Simulation summary

| formula | system | functional | remark | result |
|---|---|---|---|---|
| methylated amorphous SiO<sub>2</sub> with 2.8 × 10¹⁴ Si-CH<sub>3</sub>/cm² and 1.4 × 10¹⁴ OH/cm² (SiOCH model) | reaction O-H* + Ru(dmpd)2 → O-Ru(dmpd)* + Hdmpd (Ru(dmpd)2 = bis(2,4-dimethylpentadienyl)ruthenium) at a full inhibitor layer of (dimethylamino)trimethylsilane (bound by SiMe3(NMe2) + H* → SiC3H9* + C2H7N; 0.7 per nm²), 1.45 nm² periodic slab model | ωB97M-V//r2SCAN+rVV10 | not checked against measurements; one patch of a glass that a learned potential made; the slab may have a lower form | ΔE<sub>TS</sub> (vs. separated reactants) 1.03 eV; activation energy from the adsorbed state 1.78 eV; shift of the transition-state energy by the inhibitor, inhibited less uninhibited surface, each at its best site 0.62 eV; reaction energy before product desorption, relative to the separated reactants 0.29 eV; ΔE, separated reactants → separated products 1.20 eV |
| amorphous Si3N4 with 4.3 NH2 and 4.3 NH per nm² | reaction N-H* + HfCl4 → N-HfCl3* + HCl at a full inhibitor layer of HCOOH (bound by HCOOH + NH2* → CHO2* + NH3; 4.3 per nm²), 1.16 nm² cell | ωB97M-V//r2SCAN+rVV10 | not checked against measurements; its edge-sharing tetrahedra may be unusually reactive; one patch of a glass that a learned potential made; the slab has a lower form | ΔE<sub>TS</sub> (vs. separated reactants) 0.24 eV; activation energy from the adsorbed state 2.01 eV; shift of the transition-state energy by the inhibitor, inhibited less uninhibited surface, each at its best site 1.56 eV; ΔE, separated reactants → separated products 0.14 eV |
| bare (0001) face of ruthenium | reaction HfCp(NMe2)3 → Hf(C5H5)(NMe2)2* + NMe2* (HfCp(NMe2)3 = (cyclopentadienyl)tris(dimethylamido)hafnium) at a full inhibitor layer of butanoic acid (bound by nPrCOOH → C4H7O2* + ½ H2; 6.3 per nm²), 1.57 nm² periodic slab model | optB88-vdW//r2SCAN+rVV10 | not checked against measurements; a surface atom is drawn up, over an unknown barrier; an inhibitor lifts off the surface, over an unknown barrier; from a constrained structure, not a true saddle; includes a rearrangement of the surface; its electronic state is in doubt; the inhibitors move aside, over an unknown barrier | ΔE<sub>TS</sub> (vs. separated reactants) 5.14 eV; activation energy from the adsorbed state 5.95 eV; shift of the transition-state energy by the inhibitor, inhibited less uninhibited surface, each at its best site 6.84 eV |
| amorphous Al<sub>2</sub>O<sub>3</sub> with 7.2 OH/nm² | reaction O-H* + MoO2Cl2 → O-MoO2Cl* + HCl at a full inhibitor layer of methanesulfonic acid (bound by MeSO3H + OH* → CH3SO3* + H2O; 3.6 per nm²), 1.11 nm² periodic slab model | rev-vdW-DF2//r2SCAN+rVV10 | not checked against measurements; one patch of a glass that a learned potential made; the slab has a lower form | ΔE<sub>TS</sub> (vs. separated reactants) 1.19 eV; activation energy from the adsorbed state 1.88 eV; reaction energy before product desorption, relative to the separated reactants 0.40 eV; ΔE, separated reactants → separated products 0.55 eV |
| amorphous HfO<sub>2</sub> with 6.7 OH/nm² | reaction O-H* + Hf(OtBu)4 → O-Hf(OtBu)3* + tBuOH (Hf(OtBu)4 = tetrakis(tert-butoxo)hafnium) at a full inhibitor layer of bis(dimethylamino)dimethylsilane (bound by SiMe2(NMe2)2 + H* → SiC4H12N* + C2H7N; 1.7 per nm²), 1.19 nm² periodic slab model | HSE06-D3(BJ)//r2SCAN+rVV10 | not checked against measurements; a higher saddle may lie on the way; a surface atom is drawn up, over an unknown barrier; an unconfirmed saddle; one patch of a glass that a learned potential made | ΔE<sub>TS</sub> (vs. separated reactants) 0.46 eV; shift of the transition-state energy by the inhibitor, inhibited less uninhibited surface, each at its best site 2.60 eV |
| bare (110) face of tungsten | reaction HfCl4 → HfCl3* + Cl* at a full inhibitor layer of benzotriazole (bound by benzotriazole → C6H5N3*; 2.0 per nm²), less one molecule per cell,, 1.48 nm² periodic slab model | r2SCAN+rVV10 | not checked against measurements | ΔE<sub>TS</sub> (vs. separated reactants) -2.78 eV; activation energy from the adsorbed state 0.45 eV; shift of the transition-state energy by the inhibitor, inhibited less uninhibited surface, each at its best site 0.24 eV; reaction energy before product desorption, relative to the separated reactants -2.83 eV |